Computed values

At the PBE+D3(BJ) level, Sb₂Se₃ in Pnma, No. 62 (+1.5% [010] uniaxial strain, lateral dimensions fixed) (remark: doubtful) shows an effective mass of electrons of 0.26 m_e. Experiment gives unstrained Sb2Se3 (Pnma) an electron mass of 2.2 m_e. At the DFT-PBEsol level, ZnGa₂Se₂Te₂ in C2, No. 5 shows an effective mass of electrons of 0.19 m_e. At the DFT-r2SCAN level, YTaO₄ in Cmmm, No. 65 (remark: doubtful) shows an effective mass of electrons of 0.89 m_e. According to revPBE+D3(BJ), a sheet of In3GaSe3S has an effective mass of electrons of 0.20 m_e. At the DFT (LDA) level, GeHfO3 in Pm-3m (at 3 GPa) shows an effective mass of electrons of 0.27 m_e. According to rev-vdW-DF2, PdBrCl in Cc (+2% uniaxial strain along [100]) has an effective mass of electrons of 0.67 m_e. According to DFT-r2SCAN, K₂NaAsCl₆ in Fm-3m, No. 225 (under an applied pressure of 1 GPa) has an effective mass of electrons of 0.55 m_e. According to DFT-PBE, MgTa2O6 in P42/mnm (+0.8% uniaxial strain along [001]) (remark: doubtful: the k-points may have missed a band edge, or a crossing of bands) has an effective mass of electrons of 1.34 m_e. According to DFT (LDA), Ag2GaAlS4 in Aem2 (remark: doubtful: the gap is so narrow that the bands may be inverted) has an effective mass of electrons of 0.12 m_e. At the DFT-PBEsol level, ZnPtF₆ in R-3, No. 148 (+1% uniaxial deformation along [11-20]) (remark: doubtful) shows an effective mass of electrons of 2.64 m_e. At the DFT-PBE level, Pb₃ZrSn₂O₉ in Pmm2, No. 25 shows an effective mass of electrons of 0.38 m_e. At the DFT-PBEsol level, GaAlSeS in P3m1 shows an effective mass of electrons of 0.52 m_e. According to DFT-PBEsol, Al₅BN₆ in R3, No. 146 (+1% biaxial strain parallel to (0001)) has an effective mass of electrons of 0.34 m_e. At the DFT-r2SCAN level, ordered Hf₀.₂₅Zr₀.₇₅O₂ in P1, No. 1 shows an effective mass of electrons of 1.53 m_e. According to DFT-PBEsol, Sr₂PtSeO₆ in C2/m, No. 12 (remark: doubtful) has an effective mass of electrons of 0.81 m_e. According to rSCAN, In₂Al₃AsSb₄ in Imm2, No. 44 has an effective mass of electrons of 0.06 m_e.